Computed values

Compound, Space group, System, Functional, Remark, Result
HfSiO4, No. 141, "Si_Hf–Si_Hf pair, charge +1, spin 1/2, about C1 symmetry, nucleus: Hf with 8 O at 1.98 to 2.35 Å, 2.35 Å from the atom with the most spin", DD-PBE0 on HSE06 geometries, the isotropic part lacks core polarization, A_iso(¹⁷⁷Hf) -12.0 MHz; axial part (A∥ − A_iso)/2 of the ¹⁷⁷Hf hyperfine tensor -0.49 MHz
Si_Hf + V_O complex at the (100)-plane 180° domain wall in Pca2₁ orthorhombic HfO2, -, "tetragonal distortion reversed and polar layers not offset, charge 0, defect at fractional (0, 0, 0) and (0.25, -0.25, 0.25) of the non-polar parent cell, 3-coordinate O site, one defect per 51 Å² of wall, wall migrating with O moving across the cation plane", PBEsol on r2SCAN+rVV10 geometries, not checked against measurements, energy barrier for moving the defect-free domain wall over the same wall area 0.103 eV
"diamond(100)-(2×1), with one H on each dimer atom, after adsorbing 3.0 HF per nm²", -, 1.01 nm² cell, r2SCAN+rVV10, "a rebuilt layer, which a real surface needn't reach; this method missed its lab check on level shifts", valence-band maximum (VBM) of the upper half-slab on the absolute vacuum scale -5.17 eV; LUMO energy of the top half of the slab with respect to the vacuum level -0.76 eV
Si vacancy near the Si4O5N2/Si(001) interface, -, "1.0 Å from interface 1 into the Si, bonds to 1 O and 3 Si", TASK, one site in one model; its rebonding leaves an atom further out short of a bond; the same calculation in HSE06 missed its lab check, effective Hubbard correlation energy U of the defect at charge +1 0.68 eV
a-In–Ga–Zn–O with cation ratio In:Ga:Zn = 3:2:1, -, "Zn atom (with a share of the trapped electrons; neighbours O at 1.91, 2.01 and 2.17 Å; nearest metal Ga at 2.39 Å; 1.48 Å from the defect) at an O vacancy with one H 3.5 Å away (charge -1; as H on metal; the missing O was bonded to 1 Ga and 3 Zn; the metals nearest to the vacant site are Zn at 1.5 Å, Ga at 1.7 Å, Zn at 2.0 Å, In at 3.3 Å and Ga at 3.5 Å)", LAK ΔSCF on r2SCAN geometries, "not checked against measurements; a learned potential made the glass; metals trap two of the electrons, and in HSE06 such forms are almost never as stable as charge +1; without the cell's charged background, about 0.2 eV higher per unit of positive charge", "Zn 2p chemical shift in binding energy, referenced to the average of all Zn sites in the defect-free film 0.06 eV"
In2O3 with an amorphous structure, -, "In atom (bonded to 6 O; 2.53 Å from the defect) at an O vacancy (charge +2; the missing O was bonded to 4 In; nearest metals In at 2.4 Å, In at 2.4 Å, In at 2.4 Å, In at 2.5 Å and In at 3.1 Å)", HSE06 on r2SCAN geometries, "such values missed their lab check, which had only other elements; a learned potential made the glass", C_Q (e²qQ/h) of ¹¹⁵In 196 MHz
In_Hf near the a-HfO2/a-InGa3Zn2O8 interface, -, "z = 5.7 Å into a-HfO2 (z = 0 at interface 1), bonding neighbors: 7 O", HISS, one site in one model; involves a charge at which the stack's own anions bond to each other; the same calculation in HSE06 missed its lab check, "trap energy ET − EV for the +1/-1 transition, with respect to the a-InGa3Zn2O8 valence band 2.18 eV"
adsorbate-free Si(100) with buckled Si-Si dimers in a p(2×2) arrangement, -, "C atom (bonded to H and 2 C, and to Si of the surface; one of 2 alike) of intact adsorbed benzotriazole, surface concentration Γ = 0.85 nm⁻²", r2SCAN ΔSCF on r2SCAN+rVV10 geometries, not checked against measurements, "core-level C 1s binding-energy shift (relative to C bonded to H and 2 C in gaseous benzotriazole, a mean over 2 such atoms) -0.63 eV; initial-state part of the C 1s shift (relative to C bonded to H and 2 C in gaseous benzotriazole, a mean over 2 such atoms) 1.46 eV; final-state (screening) part of the C 1s shift (relative to C bonded to H and 2 C in gaseous benzotriazole, a mean over 2 such atoms) -2.09 eV"
excess hydrogen atom in a-Ti47N33O20, -, "average over simulation cells, without tunneling correction", r2SCAN + harmonic transition-state theory, not checked against measurements; for H in metallic glasses such barriers are mostly above the measured ones; a learned potential made the glass; may be off by several orders of magnitude, log10 of the diffusion coefficient in m²/s at 25 °C -35.2; log10 of the diffusion coefficient in m²/s at 100 °C -29.4; log10 of the diffusion coefficient in m²/s at 400 °C -19.0
m-ZrO2, -, "V_O–Sc_Zr pair, charge 0, spin 1/2, on the O site with 3 Zr at a mean 2.09 Å, about C1 symmetry, nucleus: Zr with 7 O at 2.06 to 2.27 Å, 3.4 Å from the atom with the most spin", HSE06, -, Voronoi spin population of the atom 0.007 electrons; PAW-sphere s spin population of the atom 0.002 electrons; d contribution to the site's PAW-sphere spin magnetisation 0.005 electrons
CH3NH2 adsorbed on Al/Cu-terminated η2-CuAl(001) (axes b < c < a), -, -, optB88-vdW//rev-vdW-DF2, the same calculation in rev-vdW-DF2 missed its lab check on binding energies, Gibbs free energy change on adsorption (harmonic) at 200 °C and 10 Pa -0.14 eV; Gibbs free energy change on adsorption (harmonic) at 300 °C and 10 Pa 0.11 eV; Gibbs free energy change on adsorption (harmonic) at 400 °C and 10 Pa 0.35 eV
Co(CO)3(NO)(ads) → Co(CO)3(ads) + NO(ads) on the Si-terminated (111) surface of CoSi2 at a CO precoverage of 3.6 nm⁻², -, cell cross-section 1.12 nm^2, rev-vdW-DF2, "this method missed its lab check on clean surfaces' barriers; the path may rise further; only an estimate, as no saddle converged", activation energy (Ea) relative to the adsorbed reactant state 0.99 eV